Relaxed structures from a DFT study of S on Si's site next to interstitial Ni in Si (Fd-3m)

They can include metastable forms and reference structures, such as a clean host or a free molecule. Learned potentials proposed many of the starting structures, and made any amorphous part.

A periodic cell (NiSSi255, charge +2), relaxed in HSE06:
257
Lattice="-10.8781 10.8781 10.8781 10.8781 -10.8781 10.8781 10.8781 10.8781 -10.8781" pbc="T T T"
Si 9.521 9.52 -9.517
Si 10.877 8.159 -8.157
Si 8.163 10.881 -8.16
Si 9.519 6.799 -6.798
Si 14.954 6.799 -6.796
Si 6.806 9.518 -6.803
Si 12.236 9.516 -6.797
Si 5.438 5.439 -5.436
Si 10.879 5.44 -5.438
Si 8.16 8.157 -5.439
Si 13.595 8.156 -5.437
Si 5.462 10.879 -5.433
Si 10.877 10.876 -5.44
Si 9.518 4.082 -4.081
Si 14.966 4.088 -4.08
Si 6.799 6.8 -4.081
Si 12.237 6.796 -4.075
Si 4.103 9.529 -4.07
Si 9.519 9.516 -4.079
Si 6.811 12.242 -4.072
Si 16.318 2.724 -2.721
Si 2.726 5.429 -2.71
Si 8.159 5.439 -2.721
Si 13.601 5.437 -2.718
Si 5.447 8.154 -2.709
Si 10.878 8.155 -2.717
Si 2.726 10.852 -2.698
Si 8.164 10.875 -2.716
Si 5.44 13.595 -2.72
Si 2.717 16.32 -2.719
Si 4.075 1.362 -1.362
Si 20.396 1.358 -1.359
Si 1.358 4.075 -1.357
Si 6.792 4.082 -1.368
Si 12.238 4.074 -1.357
Si 4.08 6.797 -1.356
Si 9.515 6.796 -1.357
Si 6.802 9.519 -1.356
Si 12.235 9.517 -1.36
Si 4.078 12.249 -1.354
Si 1.361 9.517 -1.331
Si 1.371 14.973 -1.34
Si 0 0.001 0.001
Si 2.719 2.717 0.003
Si 8.147 2.705 -0.02
Si 13.617 2.733 0.007
Si 0.003 5.444 -0.003
Si 5.441 5.436 0.003
Si 10.881 5.434 0.002
Si 2.726 8.15 0.013
Si 8.161 8.158 0.004
Si 0 10.88 0.019
Si 5.435 10.874 0
Si 2.719 13.6 0.012
Si 8.154 13.592 -0.004
Si -0.006 16.324 0.01
Si 5.436 16.315 -0.002
Si 2.715 19.034 -0.003
Si 12.228 1.347 1.329
Si 6.781 1.367 1.346
Si 9.49 4.069 1.337
Si 1.357 1.359 1.361
Si 17.68 1.359 1.359
Si 4.077 4.081 1.359
Si 14.968 4.089 1.369
Si 1.358 6.796 1.366
Si 6.8 6.798 1.359
Si 12.236 6.801 1.359
Si -1.361 9.517 1.371
Si 4.081 9.518 1.366
Si 9.518 9.52 1.36
Si 1.362 12.241 1.371
Si 6.795 12.238 1.358
Si -1.361 14.961 1.367
Si 4.082 14.96 1.365
Si 1.36 17.68 1.364
Si 16.317 -2.717 2.719
Si 2.714 -0.004 2.718
Si 8.13 -0.028 2.694
Si 13.672 0.021 2.688
Si -0.001 2.722 2.716
Si 5.433 2.718 2.721
Si 16.334 2.732 2.719
Si 10.911 2.762 2.713
Si -2.716 5.442 2.719
Si 2.719 5.437 2.723
Si 8.162 5.437 2.722
Si 13.609 5.457 2.717
Si 0.002 8.158 2.725
Si 5.442 8.156 2.723
Si 10.88 8.163 2.718
Si -2.721 10.88 2.725
Si 2.722 10.877 2.725
Si 8.156 10.878 2.717
Si -0.001 13.601 2.726
Si 5.439 13.597 2.721
Si -2.722 16.321 2.724
Si 2.718 16.317 2.721
Ni 11.452 0.499 3.631
Si 12.39 -1.527 3.925
Si 9.394 1.461 4.009
Si 6.773 -1.357 4.075
Si -1.358 1.362 4.079
Si 4.07 1.359 4.076
Si 14.992 1.366 4.089
Si -4.07 4.085 4.084
Si 1.357 4.078 4.078
Si 6.792 4.084 4.072
Si 12.246 4.116 4.089
Si -1.36 6.798 4.08
Si 4.078 6.799 4.078
Si 9.518 6.806 4.075
Si -4.08 9.519 4.081
Si 1.36 9.519 4.081
Si 6.798 9.52 4.079
Si -1.361 12.24 4.082
Si 4.081 12.239 4.081
Si 9.515 12.236 4.079
Si 1.36 14.96 4.082
Si 5.451 -5.427 5.435
Si 8.17 -2.709 5.396
Si 5.425 0.003 5.44
Si -2.714 2.721 5.44
Si 2.714 2.717 5.438
Si 13.58 2.705 5.416
Si -0.001 5.438 5.437
Si 5.436 5.441 5.443
Si 16.306 5.429 5.437
Si 10.879 5.463 5.446
Si -2.727 8.151 5.436
Si 2.72 8.159 5.44
Si 8.158 8.162 5.438
Si -0.001 10.879 5.438
Si 5.44 10.879 5.438
Si -2.721 13.6 5.441
Si 2.725 13.604 5.438
Si 8.157 13.595 5.439
Si 13.624 -2.737 5.491
Si 8.136 2.758 5.492
S 10.812 0.115 5.64
Si 6.816 -4.064 6.804
Si 12.236 -4.103 6.804
Si 4.073 -1.361 6.801
Si 1.358 1.355 6.796
Si 6.777 1.36 6.805
Si -1.357 4.079 6.8
Si 4.075 4.076 6.794
Si 9.526 4.111 6.814
Si 14.944 4.066 6.806
Si -4.088 6.791 6.798
Si 1.36 6.796 6.793
Si 6.798 6.803 6.795
Si 12.242 6.812 6.806
Si -6.798 9.522 6.8
Si -1.365 9.514 6.79
Si 4.081 9.52 6.796
Si 9.52 9.519 6.796
Si -4.082 12.239 6.795
Si 1.362 12.241 6.793
Si 6.797 12.237 6.8
Si 9.478 -1.391 6.855
Si 12.255 1.412 6.891
Si -0.007 8.153 8.146
Si -2.725 10.872 8.147
Si 10.879 -8.162 8.16
Si 8.163 -5.439 8.155
Si 5.44 -2.715 8.156
Si 10.912 -2.724 8.168
Si 2.715 0 8.16
Si 8.147 0.031 8.177
Si -0.001 2.713 8.154
Si 5.428 2.727 8.168
Si 10.848 2.752 8.203
Si -2.724 5.435 8.154
Si 2.716 5.435 8.152
Si 8.15 5.454 8.171
Si -5.443 8.156 8.155
Si 5.439 8.161 8.155
Si 10.876 8.165 8.162
Si -8.161 10.878 8.158
Si 2.72 10.882 8.151
Si 8.161 10.879 8.156
Si -5.442 13.595 8.155
Si 0.003 13.599 8.153
Si 6.799 -6.797 9.517
Si 4.081 -4.08 9.518
Si 9.509 -4.074 9.517
Si 6.798 -1.368 9.524
Si -1.358 1.358 9.519
Si 4.074 1.357 9.521
Si 9.515 1.365 9.55
Si -4.081 4.079 9.518
Si 1.363 4.068 9.508
Si 6.796 4.081 9.522
Si -6.798 6.799 9.519
Si -1.363 6.795 9.51
Si 4.085 6.79 9.504
Si 9.52 6.806 9.524
Si -9.519 9.522 9.52
Si -4.083 9.517 9.512
Si 1.358 9.513 9.496
Si 6.804 9.515 9.513
Si -1.366 12.236 9.498
Si 4.078 12.238 9.516
Si 2.707 8.142 10.849
Si -0.009 10.869 10.848
Si 8.159 -8.157 10.875
Si 5.444 -5.434 10.875
Si 2.72 -2.719 10.875
Si 8.161 -2.716 10.885
Si 0 -0.001 10.878
Si 5.439 0.004 10.879
Si 2.716 2.718 10.88
Si 8.147 2.728 10.894
Si -0.011 5.418 10.858
Si 5.436 5.441 10.881
Si -2.728 8.151 10.868
Si 8.158 8.163 10.882
Si -5.448 10.87 10.87
Si 5.447 10.883 10.866
Si 9.516 -6.796 12.234
Si 6.799 -4.079 12.241
Si 4.08 -1.362 12.236
Si 1.359 1.357 12.238
Si 6.795 1.358 12.246
Si -1.362 4.071 12.234
Si 4.082 4.074 12.236
Si -4.082 6.796 12.236
Si 1.371 6.762 12.203
Si 6.799 6.799 12.236
Si -6.806 9.517 12.235
Si -1.358 9.516 12.217
Si 4.089 9.484 12.189
Si -0.021 8.106 13.546
Si 5.442 -2.716 13.597
Si 2.721 0 13.595
Si -0.004 2.713 13.595
Si 5.437 2.719 13.602
Si -2.726 5.429 13.589
Si 2.718 5.429 13.596
Si -5.449 8.151 13.59
Si 4.079 6.795 14.947
Si 4.084 -4.07 14.962
Si 1.361 -1.358 14.956
Si 4.078 1.357 14.957
Si -4.079 4.077 14.959
Si 1.36 4.068 14.953
Si 6.797 4.081 14.957
Si -1.353 6.774 14.951
Si 2.721 -2.713 16.318
Si -0.001 0 16.315
Si 5.438 0 16.316
Si 2.718 2.714 16.317
Si 0.002 5.423 16.317
Si 1.358 1.358 17.677
Si -1.361 4.072 17.679
Si 4.077 4.076 17.674

A periodic cell (NiSSi255, charge +1, net moment 1 μB), relaxed in r2SCAN:
257
Lattice="-10.8885 10.8885 10.8885 10.8885 -10.8885 10.8885 10.8885 10.8885 -10.8885" pbc="T T T"
Si 9.527 9.53 -9.525
Si 10.886 8.171 -8.161
Si 8.165 10.891 -8.167
Si 9.526 6.808 -6.801
Si 5.441 5.444 -5.442
Si 10.888 5.447 -5.442
Si 8.163 8.167 -5.442
Si 5.457 10.89 -5.436
Si 10.886 10.884 -5.446
Si 9.526 4.086 -4.084
Si 14.983 4.095 -4.084
Si 6.801 6.807 -4.083
Si 12.25 6.805 -4.08
Si 4.087 9.538 -4.079
Si 9.526 9.525 -4.081
Si 6.812 12.25 -4.076
Si 5.441 2.721 -2.724
Si 16.333 2.727 -2.723
Si 2.724 5.441 -2.716
Si 8.164 5.446 -2.722
Si 13.614 5.445 -2.722
Si 5.441 8.166 -2.717
Si 10.888 8.163 -2.719
Si 2.722 10.872 -2.701
Si 8.168 10.885 -2.717
Si 5.442 13.607 -2.721
Si 2.719 16.334 -2.718
Si 4.078 1.363 -1.364
Si 14.971 1.363 -1.363
Si 1.36 4.082 -1.358
Si 6.802 4.084 -1.365
Si 12.251 4.081 -1.361
Si 4.083 6.804 -1.357
Si 9.525 6.801 -1.357
Si 6.804 9.527 -1.359
Si 12.248 9.526 -1.36
Si 9.528 12.247 -1.36
Si 4.081 12.257 -1.354
Si 6.802 14.97 -1.361
Si 1.363 9.526 -1.334
Si 1.367 14.996 -1.331
Si -0.001 0.003 0.003
Si 2.722 2.721 0.003
Si 8.16 2.707 -0.014
Si 13.617 2.728 0.006
Si 0.002 5.446 0.001
Si 5.446 5.441 0.003
Si 10.89 5.435 0.003
Si 2.728 8.159 0.014
Si 8.166 8.164 0.002
Si -0.002 10.891 0.018
Si 5.441 10.885 0.003
Si 2.721 13.613 0.012
Si 8.162 13.606 -0.002
Si -0.006 16.347 0.019
Si 5.442 16.331 0
Si 2.719 19.054 0.001
Si 12.243 1.34 1.345
Si 6.791 1.361 1.347
Si 9.515 4.059 1.349
Si 1.36 1.362 1.363
Si 17.692 1.36 1.359
Si 4.083 4.082 1.362
Si 14.975 4.087 1.368
Si 1.36 6.802 1.368
Si 6.811 6.799 1.363
Si 12.247 6.804 1.361
Si -1.363 9.527 1.372
Si 4.087 9.525 1.369
Si 9.526 9.527 1.361
Si 6.802 12.249 1.361
Si 1.363 12.252 1.372
Si -1.363 14.978 1.373
Si 4.085 14.974 1.367
Si 1.361 17.702 1.372
Si 16.325 -2.718 2.723
Si 2.72 -0.002 2.722
Si 8.144 -0.026 2.698
Si 13.684 0.021 2.687
Si -0.001 2.722 2.722
Si 5.443 2.718 2.724
Si 16.341 2.729 2.723
Si 10.928 2.753 2.733
Si -2.721 5.445 2.723
Si 2.723 5.44 2.726
Si 8.175 5.434 2.724
Si 13.619 5.457 2.723
Si 0.001 8.165 2.728
Si 5.45 8.161 2.726
Si 10.889 8.168 2.72
Si -2.724 10.89 2.729
Si 2.725 10.888 2.728
Si 8.165 10.888 2.721
Si -0.001 13.614 2.73
Si 5.445 13.612 2.725
Si -2.727 16.339 2.729
Si 2.722 16.335 2.726
Ni 11.403 0.465 3.492
Si 12.409 -1.549 3.863
Si 9.411 1.45 4.012
Si 4.084 -4.081 4.086
Si 14.965 -4.082 4.081
Si 1.36 -1.361 4.085
Si 6.791 -1.358 4.082
Si 17.693 -1.361 4.081
Si -1.362 1.36 4.083
Si 4.079 1.36 4.082
Si 14.994 1.364 4.093
Si -4.08 4.085 4.086
Si 1.36 4.08 4.083
Si 6.803 4.084 4.081
Si 12.258 4.115 4.099
Si -1.362 6.804 4.084
Si 4.084 6.804 4.084
Si 9.528 6.807 4.081
Si -4.085 9.528 4.086
Si 1.362 9.527 4.086
Si 6.806 9.528 4.084
Si 9.525 12.249 4.082
Si -1.362 12.252 4.087
Si 4.085 12.252 4.086
Si -4.086 14.973 4.085
Si 1.362 14.975 4.087
Si 5.461 -5.428 5.443
Si 2.722 -2.722 5.446
Si 8.197 -2.693 5.418
Si 5.437 0.003 5.447
Si -2.721 2.721 5.444
Si 2.719 2.719 5.444
Si 13.585 2.701 5.434
Si -0.001 5.441 5.442
Si 5.443 5.444 5.447
Si 16.319 5.432 5.443
Si -2.73 8.159 5.442
Si 2.723 8.165 5.445
Si 8.167 8.167 5.443
Si 0 10.889 5.444
Si 5.446 10.89 5.444
Si -2.724 13.613 5.446
Si 2.729 13.619 5.445
Si 13.615 -2.725 5.47
Si 8.152 2.749 5.49
Si 10.889 5.464 5.457
S 10.813 0.151 5.664
Si 9.528 -6.807 6.806
Si 14.968 -6.805 6.805
Si 6.832 -4.058 6.806
Si 12.247 -4.091 6.809
Si 4.081 -1.361 6.809
Si 1.36 1.352 6.8
Si 6.791 1.361 6.817
Si -1.361 4.08 6.803
Si 4.081 4.08 6.802
Si 9.533 4.109 6.824
Si 14.953 4.066 6.812
Si -4.094 6.796 6.803
Si 1.361 6.801 6.8
Si 6.805 6.808 6.803
Si 12.252 6.817 6.816
Si -1.366 9.523 6.798
Si 4.084 9.529 6.803
Si 9.531 9.528 6.802
Si -4.087 12.251 6.802
Si 1.364 12.254 6.801
Si 6.805 12.251 6.806
Si 9.495 -1.367 6.886
Si 12.256 1.426 6.919
Si 10.888 -8.166 8.168
Si 8.172 -5.44 8.164
Si 5.449 -2.717 8.165
Si 10.912 -2.722 8.18
Si 2.72 -0.001 8.168
Si 8.149 0.027 8.199
Si -0.002 2.709 8.156
Si 5.436 2.727 8.177
Si 10.862 2.765 8.225
Si -2.728 5.438 8.16
Si 2.72 5.44 8.16
Si 8.159 5.457 8.179
Si -5.45 8.163 8.161
Si -0.006 8.16 8.155
Si 5.445 8.168 8.162
Si 10.887 8.173 8.173
Si -2.727 10.883 8.156
Si 2.723 10.892 8.161
Si 8.172 10.89 8.16
Si 0.002 13.613 8.162
Si 9.527 -9.527 9.528
Si 6.806 -6.802 9.526
Si 4.086 -4.082 9.526
Si 9.523 -4.078 9.529
Si 6.798 -1.364 9.542
Si 4.079 1.359 9.532
Si 1.363 4.063 9.508
Si 6.802 4.086 9.534
Si -6.805 6.805 9.529
Si -1.365 6.798 9.515
Si 4.086 6.8 9.516
Si 9.527 6.813 9.536
Si -9.528 9.532 9.532
Si -4.088 9.524 9.517
Si 1.36 9.521 9.506
Si 6.815 9.526 9.516
Si -1.364 12.246 9.509
Si 9.519 1.371 9.561
Si 8.165 -8.165 10.887
Si 5.445 -5.443 10.888
Si 2.722 -2.723 10.887
Si 8.167 -2.72 10.896
Si 0 -0.001 10.89
Si 5.438 0.003 10.898
Si 2.718 2.721 10.89
Si 8.155 2.732 10.91
Si -0.008 5.413 10.854
Si 5.44 5.448 10.892
Si -2.73 8.159 10.872
Si 2.713 8.155 10.867
Si 8.164 8.172 10.893
Si -5.453 10.881 10.878
Si -0.006 10.878 10.862
Si 5.456 10.89 10.868
Si 9.525 -6.805 12.248
Si -1.363 4.077 12.244
Si -4.083 6.804 12.246
Si 1.364 6.758 12.201
Si -6.808 9.526 12.248
Si -1.362 9.52 12.227
Si 4.097 9.508 12.205
Si 6.804 -4.084 12.253
Si 4.078 -1.364 12.253
Si 1.359 1.359 12.25
Si 6.799 1.361 12.261
Si 4.082 4.081 12.25
Si 6.802 6.808 12.252
Si -0.016 8.102 13.537
Si 5.445 -2.719 13.612
Si 2.72 0 13.612
Si -0.004 2.72 13.609
Si 5.439 2.723 13.617
Si -2.724 5.441 13.605
Si 2.718 5.44 13.608
Si -5.447 8.162 13.606
Si 4.086 -4.077 14.976
Si 1.36 -1.36 14.971
Si 4.079 1.361 14.974
Si -4.08 4.084 14.972
Si 1.36 4.078 14.969
Si -1.352 6.795 14.963
Si 2.721 -2.718 16.333
Si 0 0.001 16.33
Si 5.441 0.001 16.333
Si -2.722 2.722 16.333
Si 2.719 2.721 16.335
Si 0.002 5.439 16.332
Si 4.08 -1.359 17.694
Si 1.357 1.361 17.694
Si 2.718 0 19.054

A periodic cell (NiSSi255, charge +1, net moment 1 μB), relaxed in r2SCAN:
257
Lattice="-10.8885 10.8885 10.8885 10.8885 -10.8885 10.8885 10.8885 10.8885 -10.8885" pbc="T T T"
Si 10.837 8.236 -8.218
Si 9.534 12.206 -6.882
Si 9.539 6.847 -6.826
Si 6.826 14.948 -6.806
Si 8.156 8.162 -5.456
Si 5.442 5.445 -5.442
Si 8.195 13.574 -5.438
Si 4.083 4.081 -4.079
Si 9.524 4.093 -4.089
Si 6.801 6.807 -4.082
Si 12.219 6.788 -4.069
Si 4.081 9.527 -4.08
Si 9.525 9.494 -4.085
Si 6.809 12.237 -4.084
Si 4.087 14.969 -4.083
Si 5.442 2.722 -2.716
Si 10.889 2.732 -2.728
Si 2.724 5.43 -2.707
Si 8.164 5.447 -2.723
Si 13.622 5.446 -2.717
Si 5.444 8.169 -2.721
Si 10.893 8.169 -2.701
Si 2.723 10.891 -2.72
Si 8.179 10.892 -2.724
Si 5.45 13.61 -2.724
Si 2.725 16.333 -2.724
Si 9.531 1.367 -1.365
Si 6.805 4.083 -1.36
Si 12.249 4.087 -1.36
Si 4.083 6.806 -1.359
Si 9.523 6.802 -1.354
Si 1.363 9.53 -1.358
Si 6.812 9.526 -1.362
Si 4.087 12.251 -1.362
Si 1.363 14.983 -1.355
Si 1.36 4.059 -1.34
Si 5.442 0.004 0.013
Si 10.89 0.004 -0.004
Si 2.729 2.685 0.029
Si 8.171 2.725 -0.003
Si 13.61 2.724 0
Si 19.042 2.724 -0.012
Si 0.004 5.444 0
Si 5.44 5.442 -0.002
Si 10.891 5.447 0.004
Si 2.723 8.168 0.001
Si 8.165 8.166 0.005
Si 0.003 10.891 0.002
Si 5.449 10.892 -0.002
Si 2.723 13.614 -0.002
Si -0.003 16.347 0.007
Si 2.71 19.05 -0.01
Si 17.662 1.373 1.338
Si 9.532 -1.359 1.358
Si 14.966 -1.36 1.359
Si 1.284 1.317 1.368
Si 6.814 1.365 1.364
Si 12.249 1.362 1.361
Si 4.083 4.079 1.369
Si 9.53 4.084 1.363
Si 14.968 4.086 1.365
Si 1.362 6.807 1.362
Si 6.802 6.802 1.364
Si 12.25 6.809 1.366
Si -1.349 9.532 1.373
Si 4.085 9.529 1.359
Si 9.524 9.529 1.366
Si 1.362 12.254 1.36
Si 6.801 12.256 1.364
Si -1.36 14.98 1.362
Si 4.077 14.981 1.358
Si 1.34 17.736 1.373
Si 5.466 -2.719 2.726
Si 10.891 -2.714 2.726
Si 2.795 0.04 2.71
Si 8.175 0.003 2.721
Si 13.609 0 2.724
Si 19.007 -0.01 2.675
Si -0.01 2.748 2.712
Si 10.892 2.724 2.723
Si 16.325 2.724 2.724
Si 5.478 2.751 2.721
Si -2.722 5.444 2.726
Si 2.722 5.446 2.721
Si 13.61 5.447 2.725
Si 8.178 5.455 2.722
Si 0.006 8.167 2.728
Si 5.443 8.167 2.721
Si 10.893 8.174 2.724
Si -2.72 10.891 2.725
Si 2.721 10.891 2.718
Si 8.162 10.893 2.724
Si -0.002 13.614 2.72
Si 5.438 13.621 2.723
Si -2.715 16.347 2.719
Si 2.7 16.343 2.709
Ni 0.513 -0.464 3.236
Si 9.532 -4.08 4.083
Si 14.969 -4.084 4.086
Si 6.82 -1.355 4.089
Si 12.251 -1.36 4.092
Si 17.682 -1.362 4.079
Si 4.127 1.405 4.09
Si 9.533 1.363 4.084
Si 14.968 1.361 4.084
Si 1.364 4.087 4.086
Si 6.827 4.101 4.092
Si 12.251 4.085 4.084
Si -1.36 6.807 4.084
Si 4.083 6.806 4.083
Si 9.534 6.813 4.084
Si -4.081 9.53 4.085
Si 1.361 9.531 4.084
Si 6.802 9.529 4.082
Si -1.362 12.254 4.085
Si 4.078 12.255 4.078
Si -4.077 14.983 4.086
Si 1.357 14.976 4.08
Si 4.097 17.676 4.053
S 1.997 -0.925 4.719
Si 10.891 -5.442 5.444
Si 8.175 -2.72 5.449
Si 5.459 0.001 5.45
Si 10.892 0.005 5.45
Si 16.328 -0.002 5.443
Si 2.724 2.731 5.446
Si 8.175 2.723 5.446
Si 13.611 2.724 5.446
Si -5.429 5.43 5.447
Si -0.001 5.446 5.445
Si 5.446 5.448 5.444
Si 10.89 5.446 5.443
Si -2.721 8.168 5.445
Si 2.717 8.167 5.439
Si 8.164 8.168 5.441
Si -5.442 10.891 5.445
Si -0.004 10.891 5.444
Si 5.436 10.891 5.436
Si -2.724 13.614 5.446
Si 2.718 13.614 5.44
Si -0.014 16.343 5.422
Si 5.449 -5.443 5.456
Si 13.61 -2.727 5.452
Si -0.013 0.04 5.517
Si 2.856 -2.82 5.578
Si 9.531 -6.802 6.802
Si 6.818 -4.081 6.812
Si 12.251 -4.092 6.817
Si 9.534 -1.358 6.811
Si 1.368 1.405 6.849
Si 6.816 1.364 6.812
Si 12.251 1.367 6.811
Si -1.354 4.079 6.805
Si 4.087 4.088 6.81
Si 9.532 4.084 6.806
Si -4.081 6.806 6.805
Si 1.361 6.806 6.805
Si 6.804 6.81 6.804
Si 12.253 6.805 6.803
Si -6.803 9.527 6.804
Si -1.364 9.529 6.808
Si 4.072 9.531 6.794
Si 9.525 9.529 6.799
Si -4.085 12.251 6.809
Si 1.356 12.255 6.801
Si 6.795 12.253 6.794
Si 4.08 14.971 6.802
Si 4.16 -1.363 6.882
Si 5.427 8.168 8.15
Si 8.151 10.888 8.148
Si 8.174 -5.447 8.167
Si 5.501 -2.733 8.224
Si 10.893 -2.722 8.17
Si 2.728 0.001 8.182
Si 8.178 0.003 8.174
Si 5.446 2.721 8.168
Si 10.892 2.731 8.173
Si -0.001 2.751 8.2
Si -2.724 5.442 8.162
Si 2.722 5.448 8.168
Si 8.163 5.441 8.16
Si -5.443 8.169 8.166
Si -0.001 8.167 8.165
Si 10.884 8.164 8.158
Si -2.724 10.892 8.171
Si 2.714 10.891 8.158
Si 5.441 13.611 8.163
Si 6.799 -6.799 9.521
Si 4.089 -4.081 9.54
Si 9.532 -4.083 9.529
Si 1.367 -1.355 9.542
Si -1.358 1.365 9.536
Si 4.09 1.364 9.538
Si 9.534 1.369 9.532
Si -4.082 4.083 9.527
Si 1.37 4.101 9.549
Si 6.806 4.085 9.528
Si -6.804 6.807 9.523
Si -1.359 6.802 9.524
Si 4.082 6.81 9.526
Si 9.524 6.802 9.518
Si -4.085 9.526 9.534
Si 1.359 9.529 9.524
Si 6.778 9.534 9.5
Si 12.245 9.526 9.516
Si -6.806 12.237 9.531
Si 4.071 12.253 9.518
Si 9.504 12.262 9.496
Si 6.841 -1.352 9.563
Si 8.118 8.147 10.84
Si 10.842 10.878 10.841
Si 5.445 -5.447 10.896
Si 2.727 -2.72 10.898
Si 8.188 -2.726 10.91
Si -0.001 0.003 10.897
Si 5.452 0.003 10.9
Si -2.725 2.725 10.893
Si 2.724 2.723 10.897
Si 8.168 2.727 10.89
Si -5.445 5.447 10.886
Si 5.438 5.442 10.886
Si -0.001 5.455 10.9
Si -2.718 8.166 10.887
Si 2.718 8.168 10.887
Si 5.425 10.888 10.874
Si 9.511 -6.797 12.233
Si -4.076 6.802 12.245
Si 6.796 6.802 12.246
Si -6.807 9.494 12.247
Si 9.465 9.528 12.187
Si 6.806 -4.083 12.255
Si 4.088 -1.358 12.256
Si 1.362 1.363 12.256
Si 6.81 1.369 12.256
Si -1.36 4.084 12.252
Si 4.084 4.084 12.254
Si 1.362 6.813 12.256
Si 5.448 -2.722 13.615
Si 2.728 0.005 13.614
Si 0 2.724 13.614
Si 5.451 2.731 13.615
Si -2.719 5.447 13.613
Si 2.721 5.446 13.612
Si 5.436 8.164 13.606
Si 4.094 -4.092 14.973
Si 1.37 -1.36 14.973
Si -1.361 1.362 14.972
Si 4.089 1.367 14.973
Si -4.082 4.087 14.971
Si 1.362 4.085 14.973
Si 2.73 -2.727 16.332
Si 0.002 0 16.331
Si -2.722 2.724 16.333
Si 2.724 2.724 16.333
Si 1.362 1.361 17.69
Si 2.721 -0.002 19.05
Si 0.002 2.724 19.048
